Simulation summary

Y15Ga3TeS11(122) (space group P1, #1) was studied in r2SCAN meta-GGA (remark: on the first side of (122), N next to Y, H to Ga and Y), where its DFT-r2SCAN reaction barrier for NH3 dissociation from the adsorbed molecular precursor equals 0.91 eV, its E_ads(dissociated NH3, adjacent fragments, r2SCAN) equals -1.20 eV and its NH3 dissociation TS energy (r2SCAN) equals -0.15 eV.
Within r2SCAN meta-GGA, Ga8Al7Ge2SiAs14(001) (space group Cm, #8) (remark: on the Ga2Al2GeAs3 side of (001), N next to Al, H to Ge) is found to have a DFT-r2SCAN reaction barrier for NH3 dissociation from the adsorbed molecular precursor of 0.98 eV, an E_ads(dissociated NH3, adjacent fragments, r2SCAN) of -0.96 eV and a NH3 dissociation TS energy (r2SCAN) of -0.6 eV.
Ba3ZnO(100) (space group I4/mcm, #140) was studied in r2SCAN meta-GGA (remark: on (100), N next to Ba, H to Ba and O), where its DFT-r2SCAN reaction barrier for NH3 dissociation from the adsorbed molecular precursor equals 0.33 eV.
Within r2SCAN meta-GGA, the (10-14) surface of YSiO (space group R-3m) (remark: on (10−14), N next to Y, H to O and Y) is found to have a DFT-r2SCAN reaction barrier for NH3 dissociation from the adsorbed molecular precursor of 0.97 eV and a NH3 dissociation TS energy (r2SCAN) of -0.01 eV.
YSn3(001) (space group Amm2, #38) was studied in r2SCAN meta-GGA (remark: on the first side of (001), N next to Y, H to Sn and Y), where its DFT-r2SCAN reaction barrier for NH3 dissociation from the adsorbed molecular precursor equals 1.52 eV, its NH3 dissociation barrier starting from the gas-phase molecule at the r2SCAN level equals 0.65 eV and its NH3 dissociation TS energy (r2SCAN) equals 0.65 eV.
MoNi14Si(101) (space group P4/mmm, #123) was studied in r2SCAN meta-GGA (remark: on the MoNi7 side of (101), N next to Mo, H to Mo and Ni), where its DFT-r2SCAN reaction barrier for NH3 dissociation from the adsorbed molecular precursor equals 1.08 eV and its NH3 dissociation TS energy (r2SCAN) equals -0.23 eV.
Within r2SCAN meta-GGA, the (010) surface of SrY9Ga2S8 (space group P2/m) (remark: on the Sr2Y3GaS4 side of (010), N next to Y, H to Ga and Y) is found to have a DFT-r2SCAN reaction barrier for NH3 dissociation from the adsorbed molecular precursor of 0.78 eV and a NH3 dissociation TS energy (r2SCAN) of -0.1 eV.
Within r2SCAN meta-GGA, the (112) surface of ThAu2Al2 (space group P4/nmm) (remark: on (112), nearest to Au and Th) is found to have a DFT-r2SCAN reaction barrier for NH3 dissociation from the adsorbed molecular precursor of 0.96 eV, a NH3 dissociation TS energy (r2SCAN) of -0.26 eV and an E_ads(dissociated NH3, adjacent fragments, r2SCAN) of -0.91 eV.
Sc3CSe2(01-12) (space group P-3m1, #164) was studied in r2SCAN meta-GGA (remark: on (01−12), N next to Sc, H to C and Sc), where its DFT-r2SCAN reaction barrier for NH3 dissociation from the adsorbed molecular precursor equals 0.64 eV and its NH3 dissociation TS energy (r2SCAN) equals -0.34 eV.
HfCu6Ga6(101) (space group Immm, #71) was studied in r2SCAN meta-GGA (remark: on the HfCu2Ga2 side of (101), nearest to Cu and Hf), where its DFT-r2SCAN reaction barrier for NH3 dissociation from the adsorbed molecular precursor equals 0.93 eV, its NH3 dissociation TS energy (r2SCAN) equals -0.4 eV and its E_ads(dissociated NH3, adjacent fragments, r2SCAN) equals -1.37 eV.
Within r2SCAN meta-GGA, Hf5TiC6(001) (space group P4/mmm, #123) (remark: on the first side of (001), N next to Hf, H to C and Hf) is found to have a DFT-r2SCAN reaction barrier for NH3 dissociation from the adsorbed molecular precursor of 0.92 eV, a NH3 dissociation barrier starting from the gas-phase molecule at the r2SCAN level of 0.08 eV and a NH3 dissociation TS energy (r2SCAN) of 0.08 eV.
ScSe(10-10) (space group P63/mmc, #194) was studied in r2SCAN meta-GGA (remark: on (10−10), next to Sc), where its DFT-r2SCAN reaction barrier for NH3 dissociation from the adsorbed molecular precursor equals 0.96 eV, its NH3 dissociation TS energy (r2SCAN) equals -0.13 eV and its E_ads(dissociated NH3, adjacent fragments, r2SCAN) equals -3.28 eV.
Within r2SCAN meta-GGA, orthorhombic ZnSnN2(010) (space group Pna21, #33) (remark: on (010), N nearest to Sn, H to N) is found to have a DFT-r2SCAN reaction barrier for NH3 dissociation from the adsorbed molecular precursor of 0.10 eV and a NH3 dissociation TS energy (r2SCAN) of -1.43 eV.
Within r2SCAN meta-GGA, ScZr3C4(001) (space group I4/mmm, #139) (remark: on the ScZrC2 side of (001), N next to Zr, H to C and Zr) is found to have a DFT-r2SCAN reaction barrier for NH3 dissociation from the adsorbed molecular precursor of 0.77 eV and a NH3 dissociation TS energy (r2SCAN) of 0 eV.
Within r2SCAN meta-GGA, the (001) surface of La5NSe4 (space group I4/m) (remark: on (001), N next to La, H to La and N) is found to have a DFT-r2SCAN reaction barrier for NH3 dissociation from the adsorbed molecular precursor of 0.37 eV and a NH3 dissociation TS energy (r2SCAN) of -0.37 eV.
Sm2HfN3(101) (space group P21/m, #11) was studied in r2SCAN meta-GGA (remark: on (101), N next to Sm, H to N and Sm), where its DFT-r2SCAN reaction barrier for NH3 dissociation from the adsorbed molecular precursor equals 0.34 eV.
CaHfN2(10-14) (space group R-3m, #166) was studied in r2SCAN meta-GGA (remark: on (10−14), N next to Ca, H to Ca and N), where its DFT-r2SCAN reaction barrier for NH3 dissociation from the adsorbed molecular precursor equals 0.33 eV and its NH3 dissociation TS energy (r2SCAN) equals -0.27 eV.
Within r2SCAN meta-GGA, CaZnGe(0001) (space group P63/mmc, #194) (remark: on (0001), N next to Ca, H to Ca and Ge) is found to have a DFT-r2SCAN reaction barrier for NH3 dissociation from the adsorbed molecular precursor of 0.67 eV, a NH3 dissociation TS energy (r2SCAN) of -0.21 eV and an E_ads(dissociated NH3, adjacent fragments, r2SCAN) of -1.49 eV.
Within r2SCAN meta-GGA, La4SnBiON(120) (space group Pmn21, #31) (remark: on (120), N next to La, H to La and N) is found to have a DFT-r2SCAN reaction barrier for NH3 dissociation from the adsorbed molecular precursor of 0.81 eV and a NH3 dissociation TS energy (r2SCAN) of -0.16 eV.
The (021) surface of Na2Ba9Sn3O4 (space group Cmmm) was studied in r2SCAN meta-GGA (remark: on (021), N next to Ba, H to Ba and O), where its DFT-r2SCAN reaction barrier for NH3 dissociation from the adsorbed molecular precursor equals 0.35 eV and its NH3 dissociation TS energy (r2SCAN) equals -0.41 eV.
Within r2SCAN meta-GGA, VNi14Si(011) (space group Pmmm, #47) (remark: on the VNi7 side of (011), N next to V, H to Ni and V) is found to have a DFT-r2SCAN reaction barrier for NH3 dissociation from the adsorbed molecular precursor of 0.91 eV and a NH3 dissociation TS energy (r2SCAN) of -0.35 eV.
Y2CoCuSn2(101) (space group P21/m, #11) was studied in r2SCAN meta-GGA (remark: on (101), N next to Y, H to Cu and Y), where its DFT-r2SCAN reaction barrier for NH3 dissociation from the adsorbed molecular precursor equals 0.77 eV, its NH3 dissociation TS energy (r2SCAN) equals -0.38 eV and its E_ads(dissociated NH3, adjacent fragments, r2SCAN) equals -1.49 eV.
Within r2SCAN meta-GGA, Ba5Sn3O(112) (space group I4/mcm, #140) (remark: on (112), N next to Ba, H to Ba and O) is found to have a DFT-r2SCAN reaction barrier for NH3 dissociation from the adsorbed molecular precursor of 0.51 eV and a NH3 dissociation TS energy (r2SCAN) of -0.14 eV.
The (010) surface of Be2Al3As3Te2 (space group Imm2) was studied in r2SCAN meta-GGA (remark: on (010), N next to Be, H to As), where its DFT-r2SCAN reaction barrier for NH3 dissociation from the adsorbed molecular precursor equals 1.82 eV, its NH3 dissociation barrier starting from the gas-phase molecule at the r2SCAN level equals 0.35 eV, its E_ads(dissociated NH3, adjacent fragments, r2SCAN) equals 0.21 eV and its NH3 dissociation TS energy (r2SCAN) equals 0.35 eV.
Within r2SCAN meta-GGA, Co3Ga(10-10) (space group P63/mmc, #194) (remark: on (10−10), next to Co) is found to have a DFT-r2SCAN reaction barrier for NH3 dissociation from the adsorbed molecular precursor of 1.35 eV, a NH3 dissociation barrier starting from the gas-phase molecule at the r2SCAN level of 0.73 eV, an E_ads(dissociated NH3, adjacent fragments, r2SCAN) of 0.11 eV and a NH3 dissociation TS energy (r2SCAN) of 0.73 eV.
Within r2SCAN meta-GGA, Li2GaAlGe2(112) (space group P-4m2, #115) (remark: on (112), N next to Al and Li, H to Ge and Li) is found to have a DFT-r2SCAN reaction barrier for NH3 dissociation from the adsorbed molecular precursor of 0.82 eV and a NH3 dissociation TS energy (r2SCAN) of -0.15 eV.
Within r2SCAN meta-GGA, NiSc6S5(10-1) (space group C2/m, #12) (remark: on (10−1), N next to Ni and Sc, H to Ni) is found to have a DFT-r2SCAN reaction barrier for NH3 dissociation from the adsorbed molecular precursor of 0.64 eV and a NH3 dissociation TS energy (r2SCAN) of -0.33 eV.
Sc6GeC2Se3(10-1) (space group C2/m, #12) was studied in r2SCAN meta-GGA (remark: on (10−1), N next to Sc, H to C and Sc), where its DFT-r2SCAN reaction barrier for NH3 dissociation from the adsorbed molecular precursor equals 0.81 eV and its NH3 dissociation TS energy (r2SCAN) equals -0.25 eV.
The (210) surface of ThAs2 (space group Pnma) was studied in r2SCAN meta-GGA (remark: on (210), N next to Th, H to As and Th), where its DFT-r2SCAN reaction barrier for NH3 dissociation from the adsorbed molecular precursor equals 0.89 eV and its NH3 dissociation TS energy (r2SCAN) equals -0.21 eV.
NaY14Ga3S12(301) (space group Cm, #8) was studied in r2SCAN meta-GGA (remark: on the second side of (301), N next to Y, H to Ga and Y), where its DFT-r2SCAN reaction barrier for NH3 dissociation from the adsorbed molecular precursor equals 0.91 eV, its NH3 dissociation TS energy (r2SCAN) equals -0.08 eV and its E_ads(dissociated NH3, adjacent fragments, r2SCAN) equals -1.03 eV.
Within r2SCAN meta-GGA, LaCuGeN(001) (space group P4/nmm, #129) (remark: on (001), nearest to N) is found to have a DFT-r2SCAN reaction barrier for NH3 dissociation from the adsorbed molecular precursor of 0.29 eV and a NH3 dissociation TS energy (r2SCAN) of -0.39 eV.
The (01-14) surface of HfTi5C4N2 (space group P3m1) was studied in r2SCAN meta-GGA (remark: on the first side of (01−14), N next to Hf, H to C and Hf), where its DFT-r2SCAN reaction barrier for NH3 dissociation from the adsorbed molecular precursor equals 0.81 eV and its NH3 dissociation TS energy (r2SCAN) equals -0.23 eV.